First-principles data

1. amorphous HfO2 surface with 6.7 nm⁻² OH, modified by OH→Br replacement at 6.7 nm⁻², recoil ejection of HfBr3 from the surface, E_kick = 10.58 eV away from the surface along its normal, on HfBr3 as a whole incl. bridging ligands, single run, 2 Hf-O and 1 Br-Hf anchoring bonds, Hf 2.07 Å below the topmost atom, 1.19 nm² cell, 0 K, fragment tracked as kicked atoms with attached ligands, dissociated ones removed: r²SCAN molecular dynamics (remark: a learned potential made the glass) force pulling the departing fragment back (at 236.04 fs) 1.81 eV/Å, force pulling the departing fragment back (at 281.03 fs) -0.08 eV/Å